Simulation summary

r2SCAN+rVV10 predicts that GeEt4 adsorbed on α-cristobalite SiO2(101) with 4.9 single silanols per nm² (associative (non-dissociative) adsorption at 0.61 nm⁻²) has a deformation energy of the surface of 0.08 eV, a ΔE_def of the adsorbate of 0.02 eV, an interaction energy of adsorbate and substrate frozen in their adsorbed geometries of -0.71 eV and a nonlocal dispersion contribution to the adsorption energy of -0.41 eV.
r2SCAN+rVV10 gives tBuNH2 adsorbed on bare Si(100), with buckled dimers (p(2×2)) (associative (non-dissociative) adsorption at 0.85 nm⁻²) a deformation energy of the surface of 0.32 eV, a ΔE_def of the adsorbate of 0.11 eV, an interaction energy of adsorbate and substrate frozen in their adsorbed geometries of -2.34 eV and a nonlocal dispersion contribution to the adsorption energy of -0.32 eV.
r2SCAN+rVV10 gives Si(OEt)4 adsorbed on amorphous HfO2 with 6.7 OH per nm² (associative (non-dissociative) adsorption at 0.84 nm⁻²) (remark: one small patch, and a learned potential made the glass; a bond of the surface opens) a deformation energy of the surface of 0.74 eV, a ΔE_def of the adsorbate of 1.83 eV, an interaction energy of adsorbate and substrate frozen in their adsorbed geometries of -4.43 eV and a nonlocal dispersion contribution to the adsorption energy of -0.94 eV.
r2SCAN+rVV10 predicts that TiF4 on amorphous Al2O3 with 7.2 OH/nm² (associative (non-dissociative) adsorption at 0.90 nm⁻²) (remark: partly dissociated, with a bond stretched by over 18%; one small patch, and a learned potential made the glass; the surface is metastable, as it has a lower form; a bond of the surface opens) has a deformation energy of the surface of 1.24 eV, a ΔE_def of the adsorbate of 2.63 eV, an interaction energy of adsorbate and substrate frozen in their adsorbed geometries of -5.74 eV, a nonlocal dispersion contribution to the adsorption energy of -0.33 eV, a change in zero-point energy upon adsorption of 0.05 eV and an ω_max of the adsorbate (harmonic) of 707 1/cm.
r2SCAN+rVV10 gives Hf(MeCp)2Me(OMe) adsorbed on TiN(111), with a full layer of NH in the places of the next N (coverage 0.68 per nm², intact) (remark: an idealized termination) a deformation energy of the surface of 0.05 eV, a ΔE_def of the adsorbate of 0.05 eV, an interaction energy of adsorbate and substrate frozen in their adsorbed geometries of -0.96 eV and a nonlocal dispersion contribution to the adsorption energy of -0.71 eV.